{"compound": "zinc-blende Ge₀.₅Si₀.₅", "system": "temperature: 300", "method": "r2SCAN", "largest principal value of the r2SCAN BTE lattice thermal conductivity tensor at 300 K [W m-1 K-1]": 136.61, "isotopically pure average lattice thermal conductivity at 300 K (r2SCAN, BTE) [W m-1 K-1]": 206.00, "proportion of heat-carrying phonon scattering due to four-phonon interactions in an r2SCAN BTE calculation at 300 K [%]": 11.8, "thermal-conductivity-weighted median phonon mean free path at 300 K from r2SCAN BTE calculations [nm]": 891.1, "a-axis lattice thermal conductivity at 300 K (r2SCAN, phonon BTE) [W m-1 K-1]": 136.61, "component of the lattice thermal conductivity tensor along b at 300 K (DFT-r2SCAN, BTE) [W m-1 K-1]": 136.61}
{"compound": "ordered ScIn₁.₅Al₁.₅S₆", "space_group": "P312", "method": "r2SCAN", "bulk elastic modulus [GPa]": 16}
{"compound": "CuCdMnPtO₆", "space_group": "Pmmm", "method": "r2SCAN+rVV10", "cell volume per atom [Å³ per atom]": 10.7}
{"compound": "ilmenite-type CaSnO₃", "expt.": "CaSnO3 (perovskite type, Pnma): density = 5.572 g/cm³ (X-ray cell volume)", "method": "r2SCAN", "crystallographic density D_x [g/cm^3]": 5.14, "energy above the lowest-energy combination of other phases [meV atom⁻¹]": 12, "E_coh [eV atom⁻¹]": 5.23}
{"compound": "ZnAlAsSe", "space_group": "R3m", "method": "r2SCAN+rVV10, without spin-orbit coupling, averaged at 300 K, over all directions", "mean hole effective mass m_h* [m0]": 0.52}
{"compound": "ThOs₂", "space_group": "Fd3̄m", "method": "r2SCAN", "transport spin polarization (negative if minority spins dominate) [%]": 0.00, "ω_p,min over all directions [eV]": 2.69, "ω_p (maximum over directions) [eV]": 2.69, "ρ_0λ [10⁻¹⁶ Ω m²]": 19.1, "ρλ along the best axis [10⁻¹⁶ Ω m²]": 19.1, "ρ × λ (worst-case axis) [10⁻¹⁶ Ω m²]": 19.1}
{"compound": "Bi2SbAs", "space_group": "R3m", "system": "(0001) surface", "method": "r2SCAN+rVV10", "γ_surf [J/m²]": 0.40}
{"compound": "ZnBe₂O₃", "space_group": "Imm2", "system": "temperature: 300", "method": "HSE06", "largest principal value of the lattice thermal conductivity tensor at 300 K (HSE06, phonon BTE) [W m-1 K-1]": 53.84, "average isotopically pure lattice thermal conductivity at 300 K (BTE, HSE06) [W m-1 K-1]": 44.84, "4-phonon scattering normalised by total scattering for heat-transporting modes at 300 K (phonon Boltzmann equation, HSE06 hybrid DFT) [%]": 3.4, "phonon MFP at 50% of cumulative κ_L at 300 K from the HSE06 Boltzmann transport equation [nm]": 143.3, "phonon thermal conductivity along a at 300 K from the BTE with HSE06 force constants [W m-1 K-1]": 53.84, "b-axis lattice thermal conductivity at 300 K (HSE06, phonon BTE) [W m-1 K-1]": 36.52}